## BaCN2 in Pnma
r2SCAN+rVV10 results
change of the mean refractive index with pressure: 16.95 10⁻³ per GPa
largest stress-optic coefficient: 48.7 per TPa
largest acousto-optic figure of merit for longitudinal sound: 41.23 10⁻¹⁵ s³/kg
largest Brillouin figure n⁷p²/ρv: 893 10⁻⁹ m² s/kg

## rhombohedral lutetium platinum telluride (Lu2PtTe2) in R-3m, rhombohedral
r2SCAN+rVV10 results
net magnetic moment: 0.00 μB per atom

## MgBe7Te8 in C2, gap: HSE06, wavelength: 635, thickness: 500
r2SCAN with spin-orbit coupling, by independent particles and with the shift to HSE06's gap, at long wavelengths results
long-wave refractive index by independent particles with spin-orbit coupling: 2.58
long-wave birefringence by independent particles with spin-orbit coupling: 0.004

## tetragonal scandium iron gallium antimonide (Sc6Fe16Ga7Sb) in I4/mmm, tetragonal
r2SCAN results
bulk modulus: 109 GPa

## cubic ordered Ga0.25Al0.75N in P-43m, cubic
fully quasi-harmonic phonons in HSE06 (with r2SCAN's k-mesh correction) results
mean linear thermal expansion at 300 K in the full quasi-harmonic approximation by HSE06: 3.1 10⁻⁶/K

## monoclinic CNZr2 in C2/m, monoclinic
r2SCAN results
volume: 12.6 Å³ per atom

## monoclinic GaO6Sb3 in P2_1, monoclinic
r2SCAN+rVV10 results
net magnetic moment: 0.00 μB per atom

## orthorhombic sodium indium bismuth antimonide (NaInBiSb3) in Pnma, orthorhombic
r2SCAN results
formation energy: -0.23 eV per atom

## trigonal lutetium copper zinc arsenide (LuCuZnAs2) in P3m1, trigonal
HSE06 results
calculated least direct gap: 1.29 eV

## orthorhombic rubidium lanthanum indium iodide (RbLaIn4I8) in Pnnm, orthorhombic
r2SCAN+rVV10 results
formation energy: -0.98 eV per atom

## Rh3AgIn4 in P4/mmm
r2SCAN results
volume: 17.3 Å³ per atom

## hexagonal BO3PSr3 in P6_3/mmc, hexagonal
r2SCAN results
electronic permittivity behind the polarons: 4.39
static permittivity behind the polarons: 11.9